the gas-phase reaction GaH2(nPr) → GaH2 + nPr was studied in ωB97M-V//PBE0-D3(BJ) in PySCF (remark: not checked against measurements), where its reaction enthalpy for bond cleavage at 298 K equals 300.9 kJ/mol.
the gas-phase reaction CuCp(thf) → CuCp + THF (thf: tetrahydrofuran) was studied in ωB97M-V//PBE0-D3(BJ) (remark: this method missed its lab check), where its reaction enthalpy for bond cleavage at 298 K equals 100.2 kJ/mol, its ΔG (298 K, 1 bar) equals 56 kJ/mol, its ΔG (500 K, 1 bar) equals 22 kJ/mol and its ΔG (700 K, 1 bar) equals -11 kJ/mol.
Within ωB97M-V//PBE0-D3(BJ), the gas-phase reaction Ta(CH2SiMe3)Cl4 → TaCl4 + CH2SiMe3 is found to have a reaction enthalpy for bond cleavage at 298 K of 242.2 kJ/mol, a ΔG (298 K, 1 bar) of 178 kJ/mol, a ΔG (500 K, 1 bar) of 133 kJ/mol and a ΔG (700 K, 1 bar) of 89 kJ/mol.
Within ωB97M-V//PBE0-D3(BJ), the gas-phase reaction In(OMe)3 → In(OMe)2 + OMe (remark: not checked against measurements) is found to have a reaction enthalpy for bond cleavage at 298 K of 273.2 kJ/mol, a ΔG (298 K, 1 bar) of 225 kJ/mol, a ΔG (500 K, 1 bar) of 189 kJ/mol and a ΔG (700 K, 1 bar) of 153 kJ/mol.
the gas-phase reaction Zr(NMe2)3(OiPr) → Zr(NMe2)3 + OiPr was studied in ωB97M(2)//PBE0-D3(BJ) (remark: not checked against measurements), where its reaction enthalpy for bond cleavage at 298 K equals 494.8 kJ/mol.
the gas-phase reaction NbCl5(NHMe2) → NbCl5 + HNMe2 was studied in ωB97M(2)//PBE0-D3(BJ) (remark: not checked against measurements), where its reaction enthalpy for bond cleavage at 298 K equals 124.3 kJ/mol.
the gas-phase reaction Y(tBu)3 → Y(tBu)2 + tBu was studied in ωB97M(2)//PBE0-D3(BJ) (remark: not checked against measurements), where its reaction enthalpy for bond cleavage at 298 K equals 238.9 kJ/mol.
the gas-phase reaction Zr(NMe2)4(PH3) → Zr(NMe2)4 + PH3 was studied in PBE0-D3(BJ) (remark: not checked against measurements), where its reaction enthalpy for bond cleavage at 298 K equals 21.4 kJ/mol and its entropy change of the reaction at 298 K and 1 bar equals 147 J/(mol K).
Within ωB97M(2)//PBE0-D3(BJ), the gas-phase reaction InH2I → InH2 + I (remark: not checked against measurements) is found to have a reaction enthalpy for bond cleavage at 298 K of 301.4 kJ/mol.
Within r2SCAN-D4//PBE0-D3(BJ), the gas-phase reaction ScCl3(AsH3) → ScCl3 + AsH3 (remark: not checked against measurements) is found to have a reaction enthalpy for bond cleavage at 298 K of 74.2 kJ/mol.
the gas-phase reaction SEt2 → SEt + Et was studied in r2SCAN-D4//PBE0-D3(BJ) (remark: not checked against measurements), where its reaction enthalpy for bond cleavage at 298 K equals 275.0 kJ/mol.
the gas-phase reaction LaCl3 → LaCl2 + Cl was studied in ωB97M-V//PBE0-D3(BJ) (remark: not checked against measurements), where its reaction enthalpy for bond cleavage at 298 K equals 527.1 kJ/mol, its ΔG (298 K, 1 bar) equals 490 kJ/mol, its ΔG (500 K, 1 bar) equals 463 kJ/mol and its ΔG (700 K, 1 bar) equals 436 kJ/mol.
Within CCSD(T)//PBE0-D3(BJ), the gas-phase reaction Si(OH)(OMe)3 → Si(OH)(OMe)2 + OMe (remark: not checked against measurements) is found to have a reaction enthalpy for bond cleavage at 298 K of 525.2 kJ/mol.
Within ωB97M(2)//PBE0-D3(BJ), the gas-phase reaction SiCl3(OMe) → SiCl3 + OMe (remark: not checked against measurements) is found to have a reaction enthalpy for bond cleavage at 298 K of 493.9 kJ/mol.
Within ωB97M(2)//PBE0-D3(BJ), the gas-phase reaction TiCl4(C2H4) → TiCl4 + C2H4 (remark: not checked against measurements; a ligand is only loosely held) is found to have a reaction enthalpy for bond cleavage at 298 K of 5.2 kJ/mol.
the gas-phase reaction GaMe3(NH3) → GaMe3 + NH3 was studied in ωB97M-V//PBE0-D3(BJ) (remark: this method missed its lab check), where its reaction enthalpy for bond cleavage at 298 K equals 64.6 kJ/mol, its ΔG (298 K, 1 bar) equals 22 kJ/mol, its ΔG (500 K, 1 bar) equals -6 kJ/mol and its ΔG (700 K, 1 bar) equals -33 kJ/mol.